Si3Ge (P-4m2) with P on 0.521% of the Si sites (1.9×10²⁰ cm⁻³), ordered alloy, periodic array of neutral dopants, site beside 4 Si, at the undoped r2SCAN lattice, a competing form, moved to the site beside 2 Si and 2 Ge, site symmetry mm2
functional: DFT (r2SCAN)
remark: not checked against measurements
energy above the ground-state defect configuration with -42m site symmetry: 0.02 eV
mean bond distance between the phosphorus atom and its first neighbours: 2.379 Å
minimum nearest-neighbour distance of P: 2.343 Å
largest distance from P to a nearest neighbor: 2.415 Å
displacement Δr of P relative to the host lattice site: 0.01 Å